First-principles data

| formula | system | functional | remark | result |
|---|---|---|---|---|
| an O vacancy in amorphous In-Ga-Zn oxide (In:Ga:Zn = 1:3:2) | 168-atom sample no. 4 | DD-PBE0 | a learned potential made the glass; not checked against measurements; corrected for the glass's own relaxation | energy separation EC − ET for the +2/0 transition between the lowest-energy sites of the two charge states 0.59 eV |
| α-quartz SiO2 | Zr_{Si}-Vac_{O}, charge -1, spin 1/2, about C1 symmetry, nucleus: Zr with 3 O at 1.98 to 2.01 Å, part of the defect and with the most spin | PBEsol on HSE06 geometries | - | atomic spin population (Voronoi partitioning) 0.585 electrons |
| Mo(NMe2)4 adsorbed on bare monoclinic WO3(001) | coverage 0.92 per nm², intact | r²SCAN+rVV10 | the gap nearly closes, so it's sensitive to the cell and method | nonlocal dispersion contribution to the adsorption energy -0.78 eV |
| a-InGaZnO4 at a low density of 5.24 g/cm³ | O atom (bonded to 1 In, 1 Ga and 1 Zn; 2.75 Å from the defect) at an O vacancy holding one H (charge -1; as H on metal; the missing O was bonded to 1 In, 1 Ga and 1 Zn; nearest metals Ga at 1.8 Å, Zn at 2.1 Å, In at 2.3 Å, Zn at 2.9 Å and Zn at 3.2 Å) | HSE06 on r²SCAN geometries | such values missed their lab check; a learned potential made the glass; it may ionize in a larger cell; metals trap two of the electrons, and in HSE06 such forms are almost never as stable as charge +1 | ¹⁷O quadrupole coupling constant (C_Q) 5.20 MHz |